DFT-HSE06 predicts that tetragonal Hf2ZrSnO8 (hafnium zirconium tin oxide) (No. 111) has an E_mix (ref. Zr3SnO8 and Hf3SnO8, both P-43m) of 0.497 meV atom⁻¹.
AM05 gives tetragonal HfZr2SnO8 (hafnium zirconium tin oxide) (No. 111) an E_mix (ref. Zr3SnO8 and Hf3SnO8, both P-43m) of 0.023 meV atom⁻¹.